vdW-DF-C09 predicts that Cd5Mg3La2 (Amm2) has a formation energy of -0.16 eV/atom.

DFT (PBEsol) gives RbAuTe2 (P63/mmc) a formation energy of -0.25 eV/atom.

rev-vdW-DF2 predicts that BaPbO2 (Pma2) has a formation energy of -2.05 eV/atom.

PW91 predicts that Mo2Se3Te (P3m1) (remark: doubtful: it includes the strain energy of another functional's geometry) has a formation energy of -0.54 eV/atom.

Experiment gives WN (P-6m2) a formation enthalpy of -24.5 kJ/mol (δ, WC-type, 298 K). DFT (PBE) gives delta-WN (P-6m2) a formation energy of -0.08 eV/atom.

BLYP gives HfTaN (P31m) (remark: doubtful: it includes the strain energy of another functional's geometry) a formation energy of -0.99 eV/atom.

DFT (PBE) predicts that PtFe4 (R-3m) has a formation energy of -0.07 eV/atom.

PET-OMAD-S (machine-learned potential) predicts that Ir3AgCu4Al8 (Cm) has a formation energy of -0.35 eV/atom.

DFT (PBEsol) predicts that Nb2LiNaO6 (R3) has a formation energy of -2.60 eV/atom.

MACE-MPA-0 (machine-learned potential) gives RhAg (Cmmm) a formation energy of 0.29 eV/atom.

PBE+U gives CrLi2KO3 (Pnma) a formation energy of -1.92 eV/atom.

DFT-LDA gives MoTaS4 (P-6m2) (remark: doubtful: it includes the strain energy of another functional's geometry) a formation energy of -1.14 eV/atom.

AM05 gives PbGe9 (Imm2) (remark: doubtful: it includes the strain energy of another functional's geometry) a formation energy of 0.09 eV/atom.

PBE+D3(BJ) predicts that SnSb2P2I2 (R3m) has a formation energy of -0.05 eV/atom.

r²SCAN+rVV10 gives Al2Ga2AsSb3 (Pm) (remark: doubtful: it includes the strain energy of another functional's geometry) a formation energy of -0.27 eV/atom.

In the lab, Na2Te (Fm-3m) shows a formation enthalpy of -84 kcal/mol (298 K). DFT (PBE) gives Na2Te (Fm-3m) a formation energy of -0.94 eV/atom.